Calculated properties

Within HSE06, orthorhombic ErCeTe3 (space group No. 63) (remark: 4f levels left out) is found to have a calculated direct gap E_g^dir of 1.11 eV.
monoclinic Zn2MgCs2S4 (space group No. 12) was studied in HSE06, where its calculated direct gap E_g^dir equals 3.96 eV and its calculated energy gap including spin-orbit interaction equals 3.95 eV.